Relaxed structures from a DFT study of C on Si's site at the Frank partial of vacancy type in Si (Fd-3m)

They can include metastable forms and reference structures, such as a clean host or a free molecule. Learned potentials proposed many of the starting structures, and made any amorphous part.

The defect in the dipole's cell (CSi615, charge -2), relaxed in r2SCAN:
616
Lattice="21.269 -20.057 -2.2998 19.0102 20.057 1.6686 0 0 15.3992" pbc="T T T"
Si 31.865 -7.029 -0.555
Si 34.04 -6.028 -0.589
Si 34.054 -3.636 -0.615
Si 29.594 -3.117 -0.611
Si 36.287 -2.779 -0.623
Si 23.004 -13.384 -0.36
Si 23.041 -11.031 -0.363
Si 29.722 -10.591 -0.446
Si 25.269 -10.157 -0.391
Si 25.306 -7.794 -0.39
Si 20.746 -7.298 -0.354
Si 27.488 -6.769 -0.422
Si 27.51 -4.381 -0.402
Si 22.938 -4.213 -0.357
Si 18.593 -1.136 -0.362
Si 18.444 -17.274 -0.339
Si 20.717 -16.523 -0.346
Si 20.749 -14.172 -0.34
Si 16.184 -13.325 -0.302
Si 16.202 -10.963 -0.293
Si 18.486 -10.342 -0.327
Si 18.504 -8.023 -0.333
Si 14.019 -6.883 -0.291
Si 20.736 -4.991 -0.348
Si 14.036 -4.547 -0.326
Si 16.344 -4.169 -0.34
Si 22.754 -1.934 -0.277
Si 11.759 -9.725 -0.196
Si 11.73 -7.336 -0.162
Si 24.861 -1.108 -0.208
Si 7.361 -6.062 -0.083
Si 7.393 -3.644 -0.041
Si 9.661 -2.89 -0.044
Si 2.82 -0.389 0.043
Si 24.825 1.15 0.001
Si 27.105 1.385 0.037
Si 7.309 0.435 0.132
Si 9.545 -0.35 0.247
Si 30.719 0.368 1.081
Si 32.958 -0.42 1.195
Si 30.738 -3.861 1.324
Si 32.918 -2.853 1.308
Si 13.172 -1.363 1.28
Si 39.707 -0.381 1.303
Si 37.462 0.399 1.278
Si 30.725 -6.291 1.373
Si 15.449 -1.135 1.437
Si 30.612 2.891 1.367
Si 32.882 3.652 1.365
Si 32.918 6.067 1.405
Si 26.373 -13.26 1.538
Si 26.41 -10.883 1.526
Si 28.583 -9.872 1.485
Si 28.629 -7.482 1.48
Si 24.139 -7.132 1.543
Si 15.427 1.132 1.528
Si 28.549 7.335 1.489
Si 28.522 9.725 1.521
Si 21.865 -17.29 1.577
Si 24.121 -16.494 1.57
Si 17.324 -14.122 1.613
Si 24.148 -14.131 1.561
Si 19.602 -13.421 1.589
Si 19.634 -11.081 1.592
Si 21.889 -10.313 1.567
Si 15.101 -10.109 1.64
Si 21.912 -7.978 1.566
Si 15.104 -7.761 1.628
Si 17.397 -7.247 1.594
Si 17.42 -4.949 1.586
Si 24.134 -4.802 1.559
Si 19.64 -4.228 1.581
Si 26.304 -3.82 1.557
Si 12.964 -3.653 1.596
Si 19.594 -1.925 1.572
Si 21.731 -1.151 1.638
Si 17.536 1.951 1.605
Si 26.241 4.579 1.645
Si 26.256 6.906 1.608
Si 21.799 10.346 1.648
Si 24.08 10.971 1.615
Si 24.096 13.333 1.625
Si 12.825 -10.672 1.71
Si 21.788 1.145 1.741
Si 23.969 4.063 1.731
Si 17.35 4.231 1.683
Si 12.76 4.436 1.74
Si 19.555 4.999 1.677
Si 19.542 7.306 1.679
Si 14.979 7.819 1.715
Si 21.784 8.025 1.656
Si 15.014 10.179 1.714
Si 17.245 11.045 1.685
Si 17.28 13.398 1.681
Si 19.537 14.18 1.661
Si 19.567 16.531 1.668
Si 21.838 17.284 1.661
Si 8.416 -7.007 1.826
Si 10.66 -6.376 1.787
Si 10.661 -3.957 1.838
Si 26.023 -1.525 1.758
Si 12.788 6.816 1.754
Si 10.558 10.623 1.768
Si 3.978 -3.56 1.911
Si 6.248 -2.811 1.901
Si 3.994 2.792 1.945
Si 10.684 3.152 1.934
Si 6.226 3.655 1.936
Si 6.243 6.048 1.911
Si 8.412 7.061 1.878
Si 6.195 -0.397 2.031
Si 27.634 0.172 2.042
Si 3.958 0.399 1.98
Si 23.984 1.77 2.086
Si 10.561 0.684 2.23
Si 29.677 -0.619 2.967
Si 12.603 -0.112 3.149
Si 34.087 0.412 3.138
Si 34.055 -3.636 3.237
Si 29.583 -3.101 3.239
Si 36.288 -2.779 3.227
Si 36.323 -0.387 3.19
Si 31.867 -7.029 3.295
Si 34.04 -6.028 3.261
Si 34.034 2.824 3.271
Si 36.304 3.572 3.261
Si 29.572 3.901 3.342
Si 31.844 6.99 3.346
Si 29.721 -10.59 3.404
Si 27.492 -6.786 3.416
Si 27.522 -4.406 3.431
Si 16.441 -1.902 3.384
Si 29.594 6.341 3.387
Si 18.444 -17.274 3.511
Si 20.716 -16.523 3.504
Si 20.748 -14.173 3.509
Si 23.004 -13.386 3.489
Si 16.189 -13.318 3.545
Si 23.04 -11.033 3.486
Si 18.494 -10.329 3.521
Si 25.269 -10.161 3.456
Si 18.517 -8.006 3.515
Si 25.307 -7.801 3.457
Si 20.762 -7.269 3.494
Si 20.765 -4.952 3.5
Si 14.032 -4.551 3.523
Si 16.339 -4.172 3.508
Si 22.974 -4.151 3.492
Si 18.582 -1.138 3.487
Si 18.532 1.162 3.534
Si 14.223 1.593 3.453
Si 25.173 7.769 3.543
Si 25.172 10.112 3.532
Si 27.447 10.662 3.461
Si 16.208 -10.954 3.556
Si 14.017 -6.886 3.558
Si 22.789 -1.857 3.565
Si 20.676 1.922 3.6
Si 27.246 3.645 3.571
Si 13.959 3.878 3.642
Si 20.654 4.231 3.595
Si 16.151 4.825 3.617
Si 22.874 4.953 3.589
Si 16.146 7.154 3.633
Si 22.887 7.251 3.576
Si 18.377 7.993 3.608
Si 18.397 10.327 3.606
Si 13.874 10.903 3.646
Si 20.655 11.086 3.58
Si 13.91 13.279 3.633
Si 20.684 13.427 3.582
Si 16.137 14.144 3.609
Si 22.96 14.133 3.558
Si 16.161 16.506 3.602
Si 18.419 17.298 3.596
Si 11.758 -9.727 3.652
Si 11.728 -7.338 3.686
Si 24.828 -0.821 3.651
C 24.83 1.097 3.721
Si 11.652 7.513 3.692
Si 11.696 9.902 3.687
Si 7.36 -6.062 3.767
Si 7.393 -3.644 3.81
Si 9.661 -2.891 3.805
Si 26.742 1.381 3.817
Si 9.554 6.327 3.803
Si 2.821 -0.389 3.894
Si 0.576 0.389 3.869
Si 7.361 2.869 3.865
Si 9.537 3.899 3.853
Si 7.308 0.435 3.982
Si 9.545 -0.351 4.097
Si 30.74 0.384 4.929
Si 32.974 -0.414 5.039
Si 13.173 -1.365 5.132
Si 37.462 0.399 5.128
Si 30.723 -6.288 5.218
Si 30.734 -3.857 5.167
Si 32.918 -2.846 5.156
Si 39.707 -0.382 5.154
Si 30.62 2.901 5.227
Si 32.889 3.657 5.212
Si 28.582 -9.87 5.335
Si 28.628 -7.48 5.329
Si 15.45 -1.135 5.29
Si 23.979 1.777 5.317
Si 32.923 6.072 5.254
Si 28.549 7.335 5.334
Si 21.865 -17.29 5.426
Si 24.121 -16.494 5.42
Si 24.148 -14.131 5.411
Si 19.602 -13.421 5.438
Si 26.373 -13.26 5.388
Si 19.633 -11.081 5.441
Si 26.409 -10.883 5.376
Si 21.888 -10.313 5.414
Si 21.911 -7.978 5.414
Si 17.401 -7.243 5.443
Si 24.138 -7.133 5.387
Si 17.421 -4.945 5.432
Si 24.132 -4.804 5.405
Si 19.641 -4.228 5.427
Si 26.3 -3.821 5.352
Si 12.964 -3.655 5.447
Si 19.592 -1.926 5.421
Si 15.43 1.131 5.385
Si 28.521 9.725 5.366
Si 17.324 -14.121 5.462
Si 15.112 -10.097 5.489
Si 15.11 -7.752 5.477
Si 26.02 -1.529 5.535
Si 21.729 -1.157 5.484
Si 21.775 1.14 5.485
Si 17.542 1.95 5.46
Si 23.965 4.08 5.459
Si 17.35 4.229 5.531
Si 26.242 4.571 5.499
Si 19.555 4.999 5.52
Si 26.259 6.901 5.463
Si 19.542 7.306 5.527
Si 21.786 8.022 5.506
Si 21.8 10.343 5.501
Si 17.246 11.045 5.536
Si 24.08 10.971 5.466
Si 24.096 13.333 5.475
Si 17.281 13.398 5.532
Si 19.538 14.18 5.512
Si 19.568 16.531 5.518
Si 21.839 17.284 5.511
Si 12.838 -10.653 5.56
Si 10.659 -6.378 5.636
Si 12.76 4.436 5.592
Si 12.789 6.815 5.605
Si 14.98 7.819 5.566
Si 15.015 10.179 5.565
Si 10.559 10.623 5.619
Si 8.415 -7.009 5.675
Si 10.661 -3.958 5.688
Si 8.413 7.062 5.729
Si 3.979 -3.561 5.761
Si 6.248 -2.811 5.752
Si 27.621 0.175 5.803
Si 3.959 0.399 5.831
Si 3.995 2.792 5.795
Si 10.685 3.152 5.785
Si 6.226 3.655 5.787
Si 6.243 6.049 5.761
Si 6.196 -0.398 5.882
Si 10.562 0.684 6.08
Si 29.676 -0.631 6.761
Si 36.324 -0.387 7.041
Si 12.604 -0.113 7
Si 34.088 0.413 6.989
Si 31.865 -7.027 7.141
Si 34.039 -6.026 7.11
Si 34.054 -3.634 7.084
Si 29.58 -3.102 7.081
Si 36.287 -2.779 7.076
Si 34.034 2.824 7.12
Si 36.304 3.572 7.11
Si 16.451 -1.896 7.234
Si 29.619 3.972 7.188
Si 29.623 6.388 7.236
Si 31.867 7.017 7.195
Si 23.004 -13.384 7.338
Si 23.04 -11.03 7.334
Si 29.721 -10.59 7.253
Si 25.268 -10.157 7.304
Si 25.305 -7.794 7.304
Si 20.746 -7.298 7.344
Si 27.485 -6.766 7.256
Si 20.735 -4.991 7.35
Si 27.503 -4.377 7.262
Si 22.936 -4.214 7.342
Si 18.594 -1.136 7.338
Si 14.223 1.591 7.305
Si 27.446 10.658 7.31
Si 18.444 -17.273 7.36
Si 20.716 -16.523 7.353
Si 20.748 -14.172 7.358
Si 16.188 -13.322 7.396
Si 16.204 -10.959 7.406
Si 18.488 -10.341 7.372
Si 18.505 -8.022 7.365
Si 14.021 -6.881 7.408
Si 14.038 -4.545 7.373
Si 16.345 -4.167 7.357
Si 22.748 -1.935 7.411
Si 18.599 1.165 7.364
Si 20.758 1.929 7.419
Si 27.316 3.666 7.419
Si 20.655 4.231 7.438
Si 22.89 4.885 7.402
Si 22.901 7.2 7.403
Si 25.176 7.763 7.393
Si 25.171 10.107 7.382
Si 20.655 11.086 7.431
Si 20.684 13.427 7.433
Si 22.96 14.133 7.409
Si 18.419 17.296 7.447
Si 11.762 -9.721 7.503
Si 11.732 -7.333 7.536
Si 24.854 -1.11 7.486
Si 24.826 1.157 7.453
Si 13.962 3.878 7.492
Si 16.155 4.824 7.467
Si 16.148 7.153 7.483
Si 11.653 7.512 7.543
Si 18.379 7.991 7.457
Si 11.697 9.901 7.537
Si 18.398 10.325 7.456
Si 13.875 10.902 7.496
Si 13.91 13.278 7.484
Si 16.138 14.143 7.46
Si 16.162 16.506 7.452
Si 7.361 -6.064 7.617
Si 7.393 -3.645 7.659
Si 9.662 -2.89 7.656
Si 2.82 -0.389 7.743
Si 0.575 0.39 7.718
Si 27.095 1.376 7.714
Si 7.362 2.87 7.716
Si 9.537 3.899 7.704
Si 9.554 6.327 7.653
Si 7.311 0.434 7.833
Si 9.549 -0.349 7.949
Si 30.721 0.375 8.761
Si 32.962 -0.413 8.882
Si 30.734 -3.86 9.011
Si 32.915 -2.847 9.003
Si 13.178 -1.362 8.983
Si 39.707 -0.381 9.004
Si 37.462 0.4 8.978
Si 30.723 -6.289 9.065
Si 15.456 -1.136 9.139
Si 30.62 2.906 9.068
Si 32.889 3.657 9.062
Si 32.923 6.074 9.104
Si 26.372 -13.258 9.237
Si 26.408 -10.88 9.224
Si 28.579 -9.863 9.18
Si 28.622 -7.47 9.171
Si 24.138 -7.137 9.239
Si 26.318 -3.85 9.229
Si 15.457 1.131 9.221
Si 28.555 7.346 9.186
Si 28.524 9.733 9.218
Si 21.864 -17.289 9.276
Si 24.12 -16.494 9.269
Si 17.323 -14.122 9.313
Si 24.147 -14.13 9.26
Si 19.602 -13.422 9.288
Si 19.632 -11.083 9.291
Si 21.888 -10.316 9.265
Si 15.112 -10.097 9.339
Si 21.909 -7.983 9.265
Si 15.111 -7.752 9.328
Si 17.401 -7.243 9.294
Si 17.421 -4.944 9.284
Si 24.132 -4.809 9.256
Si 19.641 -4.228 9.279
Si 12.967 -3.652 9.298
Si 19.606 -1.922 9.273
Si 21.748 -1.153 9.335
Si 17.575 1.946 9.291
Si 26.251 4.56 9.343
Si 26.267 6.893 9.311
Si 21.797 7.998 9.34
Si 21.805 10.325 9.342
Si 24.081 10.968 9.315
Si 24.096 13.331 9.325
Si 12.838 -10.651 9.41
Si 26.06 -1.565 9.416
Si 21.717 1.147 9.382
Si 23.863 1.897 9.425
Si 17.357 4.223 9.378
Si 23.948 4.167 9.359
Si 12.763 4.434 9.443
Si 19.56 4.995 9.369
Si 19.547 7.302 9.374
Si 14.982 7.816 9.417
Si 15.016 10.177 9.416
Si 17.247 11.043 9.387
Si 17.281 13.396 9.382
Si 19.539 14.176 9.364
Si 19.568 16.528 9.37
Si 21.839 17.284 9.361
Si 8.417 -7.007 9.526
Si 10.661 -6.376 9.486
Si 10.663 -3.957 9.538
Si 12.79 6.814 9.456
Si 10.557 10.624 9.466
Si 3.978 -3.562 9.611
Si 6.248 -2.812 9.601
Si 3.994 2.792 9.645
Si 10.686 3.153 9.636
Si 6.225 3.655 9.637
Si 6.242 6.048 9.61
Si 8.412 7.062 9.579
Si 6.195 -0.398 9.731
Si 27.676 0.137 9.705
Si 3.957 0.399 9.68
Si 10.569 0.686 9.933
Si 29.715 -0.657 10.635
Si 12.619 -0.102 10.849
Si 34.081 0.412 10.836
Si 34.051 -3.635 10.932
Si 29.593 -3.122 10.936
Si 36.286 -2.779 10.925
Si 36.319 -0.387 10.888
Si 31.863 -7.027 10.99
Si 34.037 -6.027 10.959
Si 34.033 2.825 10.97
Si 36.304 3.571 10.961
Si 29.622 3.972 11.035
Si 31.869 7.018 11.046
Si 29.716 -10.582 11.102
Si 27.491 -6.786 11.116
Si 27.52 -4.407 11.13
Si 16.453 -1.898 11.085
Si 29.625 6.389 11.086
Si 18.442 -17.275 11.211
Si 20.715 -16.524 11.204
Si 20.747 -14.174 11.209
Si 23.003 -13.387 11.189
Si 16.188 -13.322 11.246
Si 23.039 -11.034 11.186
Si 18.487 -10.341 11.222
Si 25.268 -10.161 11.156
Si 18.505 -8.022 11.216
Si 25.305 -7.8 11.157
Si 20.746 -7.299 11.195
Si 20.736 -4.992 11.201
Si 14.037 -4.547 11.224
Si 16.343 -4.169 11.209
Si 22.937 -4.216 11.192
Si 18.596 -1.136 11.189
Si 18.559 1.165 11.238
Si 14.255 1.593 11.15
Si 25.177 7.761 11.242
Si 25.174 10.106 11.231
Si 27.447 10.662 11.161
Si 16.204 -10.96 11.256
Si 14.02 -6.883 11.258
Si 22.753 -1.937 11.266
Si 24.858 -1.11 11.339
Si 20.706 1.93 11.304
Si 27.319 3.671 11.273
Si 13.969 3.876 11.341
Si 20.652 4.235 11.296
Si 16.162 4.819 11.317
Si 22.873 4.939 11.291
Si 16.154 7.148 11.332
Si 22.891 7.237 11.278
Si 18.385 7.987 11.307
Si 18.401 10.321 11.306
Si 13.874 10.904 11.345
Si 20.663 11.067 11.28
Si 13.909 13.28 11.332
Si 20.688 13.414 11.282
Si 16.136 14.144 11.309
Si 22.96 14.131 11.258
Si 16.16 16.506 11.301
Si 18.418 17.298 11.295
Si 11.762 -9.722 11.353
Si 11.731 -7.334 11.387
Si 24.835 1.155 11.43
Si 11.651 7.514 11.391
Si 11.696 9.903 11.385
Si 7.361 -6.064 11.468
Si 7.394 -3.646 11.51
Si 9.662 -2.891 11.505
Si 9.553 6.329 11.503
Si 2.82 -0.389 11.594
Si 0.574 0.39 11.569
Si 27.112 1.382 11.579
Si 7.361 2.87 11.565
Si 9.536 3.9 11.553
Si 7.31 0.434 11.68
Si 9.547 -0.351 11.796
Si 30.734 0.373 12.621
Si 32.97 -0.417 12.738
Si 13.178 -1.361 12.829
Si 37.456 0.398 12.828
Si 30.725 -6.294 12.92
Si 30.739 -3.869 12.869
Si 32.918 -2.849 12.856
Si 39.703 -0.382 12.853
Si 30.62 2.906 12.918
Si 32.889 3.657 12.913
Si 28.581 -9.865 13.039
Si 28.624 -7.472 13.036
Si 15.455 -1.135 12.989
Si 32.923 6.074 12.955
Si 28.555 7.345 13.036
Si 21.864 -17.29 13.126
Si 24.121 -16.494 13.12
Si 24.147 -14.13 13.111
Si 19.601 -13.423 13.139
Si 26.372 -13.258 13.088
Si 19.631 -11.084 13.142
Si 26.409 -10.881 13.077
Si 21.888 -10.317 13.116
Si 21.91 -7.983 13.115
Si 17.401 -7.243 13.144
Si 24.139 -7.137 13.091
Si 17.421 -4.944 13.134
Si 24.134 -4.808 13.107
Si 19.641 -4.228 13.129
Si 26.321 -3.851 13.082
Si 12.967 -3.652 13.146
Si 19.608 -1.921 13.124
Si 15.454 1.131 13.091
Si 28.524 9.732 13.069
Si 17.322 -14.124 13.164
Si 15.111 -10.098 13.189
Si 15.11 -7.753 13.178
Si 21.751 -1.152 13.191
Si 21.716 1.148 13.246
Si 17.572 1.946 13.175
Si 17.357 4.224 13.235
Si 23.947 4.167 13.226
Si 26.25 4.561 13.199
Si 19.56 4.995 13.228
Si 26.266 6.894 13.162
Si 19.547 7.302 13.231
Si 21.796 7.997 13.223
Si 21.805 10.324 13.208
Si 17.247 11.043 13.234
Si 24.08 10.968 13.164
Si 24.096 13.331 13.174
Si 17.281 13.396 13.23
Si 19.538 14.177 13.208
Si 19.568 16.529 13.216
Si 21.838 17.284 13.21
Si 12.837 -10.653 13.261
Si 10.66 -6.377 13.337
Si 26.063 -1.565 13.268
Si 12.763 4.435 13.289
Si 12.79 6.815 13.302
Si 14.982 7.817 13.263
Si 15.016 10.178 13.263
Si 10.557 10.625 13.315
Si 8.416 -7.009 13.377
Si 10.662 -3.957 13.388
Si 23.86 1.9 13.388
Si 8.41 7.068 13.428
Si 3.979 -3.561 13.46
Si 6.248 -2.811 13.451
Si 3.959 0.4 13.53
Si 3.994 2.793 13.494
Si 10.686 3.152 13.483
Si 6.226 3.657 13.486
Si 6.242 6.051 13.46
Si 6.196 -0.397 13.58
Si 27.676 0.14 13.566
Si 10.561 0.683 13.778
Si 29.715 -0.655 14.49
Si 36.317 -0.387 14.744
Si 12.603 -0.112 14.695
Si 34.077 0.41 14.694
Si 34.03 2.822 14.822
Si 36.301 3.57 14.812
Si 16.45 -1.898 14.934
Si 29.619 3.968 14.886
Si 29.623 6.385 14.936
Si 31.867 7.016 14.896
Si 14.221 1.592 14.997
Si 27.446 10.658 15.013
Si 18.593 1.164 15.111
Si 27.315 3.673 15.127
Si 25.173 7.765 15.089
Si 25.17 10.109 15.08
Si 20.655 11.087 15.128
Si 20.684 13.428 15.13
Si 22.96 14.133 15.107
Si 18.418 17.297 15.144
Si 20.752 1.927 15.192
Si 13.962 3.879 15.19
Si 20.656 4.229 15.153
Si 16.155 4.825 15.166
Si 22.891 4.884 15.186
Si 16.147 7.154 15.181
Si 22.9 7.2 15.153
Si 11.652 7.513 15.24
Si 18.379 7.992 15.157
Si 11.695 9.903 15.235
Si 18.398 10.326 15.155
Si 13.874 10.903 15.193
Si 13.908 13.279 15.181
Si 16.136 14.144 15.158
Si 16.16 16.506 15.15
Si 9.553 6.329 15.35
Si 0.575 0.39 15.417
Si 7.362 2.87 15.414
Si 9.536 3.9 15.401
